First-principles data

HfCu$_{2}$Al(10$\bar{1}$0) surface [P6$_{3}$/mmc], 10.8 Å film
functional: HSE03
remark: doubtful: it includes the strain energy of another functional's geometry
E$_{surf}$: 2.33 J m⁻²

K2TlVSe4 [I-42m], (001) surface, 11.4 Å film
functional: BEEF-vdW
remark: doubtful: it includes the strain energy of another functional's geometry
E$_{surf}$: 0.22 J m⁻²

Y$_{3}$PdIn$_{2}$Al$_{3}$(10$\bar{1}$0) surface [P$\bar{6}$2m], 12.3 Å film
functional: HSE06
remark: doubtful: it includes the strain energy of another functional's geometry
E$_{surf}$: 1.25 J m⁻²

NaMg$_{2}$AlSe$_{4}$(1 0 0) surface [I$\bar{4}$2m], 6.3 Å film
functional: PET-MAD-S 1.6 (machine-learned potential)
E$_{surf}$: 0.64 J m⁻²

Hf$_{2}$CN$_{4}$(11$\bar{2}$0) surface [P$\bar{3}$m1], 5.3 Å film
functional: optB88-vdW
E$_{surf}$: 1.65 J m⁻²

TaWAu [P4/nmm], (100) surface, 8.2 Å film
functional: SCAN+rVV10
remark: doubtful: it includes the strain energy of another functional's geometry
E$_{surf}$: 2.89 J m⁻²

Ag$_{2}$HgGeSe$_{4}$(1 0 0) surface [I$\bar{4}$2m], 14.7 Å film
functional: SevenNet-0 (machine-learned potential)
E$_{surf}$: 0.26 J m⁻²

δ-Al$_{3}$Ni$_{2}$(11$\bar{2}$0) surface, 4.0 Å film
functional: r2SCAN
E$_{surf}$: 1.87 J m⁻²

LaZrAs(0 0 1) surface [P4/nmm], 8.2 Å film
functional: HSE06
remark: doubtful: it includes the strain energy of another functional's geometry
E$_{surf}$: 0.65 J m⁻²

BaCa$_{2}$Mg$_{2}$In$_{2}$(11$\bar{2}$0) surface [R$\bar{3}$m], 12.7 Å film
functional: MS-B86bl
remark: doubtful: it includes the strain energy of another functional's geometry
E$_{surf}$: 0.67 J m⁻²

LiTl$_{2}$TiCl$_{6}$(10$\bar{1}$0) surface [R$\bar{3}$], 8.0 Å film
functional: r2SCAN
E$_{surf}$: 0.24 J m⁻²

InAl2N3 [Cc], (010) surface, 14.6 Å film
functional: r2SCAN
E$_{surf}$: 2.05 J m⁻²

Pt$_{4}$Pd$_{3}$(0 1 0) surface [Immm], 9.8 Å film
functional: MACE-MPA-0 (machine-learned potential)
E$_{surf}$: 1.87 J m⁻²

Ti$_{2}$Pt$_{2}$InBi(1 1 0) surface [I$\bar{4}$2d], 4.4 Å film
functional: r2SCAN
E$_{surf}$: 1.41 J m⁻²

Sc$_{4}$HfAl$_{2}$(11$\bar{2}$0) surface [R$\bar{3}$m], 9.6 Å film
functional: r2SCAN
E$_{surf}$: 1.38 J m⁻²

PtPd$_{3}$Ni$_{4}$(1 0 0) surface [I4/mmm], 5.7 Å film
functional: PET-OMat-S (machine-learned potential)
E$_{surf}$: 1.86 J m⁻²

Mg2Pt3Pd8 [P-1], (010) surface, 11.8 Å film
functional: r2SCAN
E$_{surf}$: 1.72 J m⁻²

WPt$_{5}$Zn$_{4}$(1 0 1) surface [P4/mmm], 11.0 Å film
functional: r2SCAN
E$_{surf}$: 2.02 J m⁻²

Ag$_{4}$SiSe$_{4}$(0 1 0) surface [Cm], 8.8 Å film
functional: vdW-DF-cx
remark: doubtful: it includes the strain energy of another functional's geometry
E$_{surf}$: 0.36 J m⁻²

BaAg$_{2}$BSe$_{4}$(1 0 0) surface [I$\bar{4}$2m], 17.0 Å film
functional: LDA
remark: doubtful: it includes the strain energy of another functional's geometry
E$_{surf}$: 0.55 J m⁻²

Zr$_{2}$FePd(1 1 0) surface [P4/mmm], 9.0 Å film
functional: PET-OMat-S (machine-learned potential)
E$_{surf}$: 1.35 J m⁻²

TaMo7 [R-3m], (10-10) surface, 6.4 Å film
functional: r2SCAN
E$_{surf}$: 3.34 J m⁻²

RbSb(0 1 0) surface [P2$_{1}$/c], 10.7 Å film
functional: SevenNet-0 (machine-learned potential)
E$_{surf}$: 0.19 J m⁻²

Cr$_{2}$InCl$_{6}$(11$\bar{2}$0) surface [P$\bar{3}$1m], 9.3 Å film
functional: r2SCAN
E$_{surf}$: 0.14 J m⁻²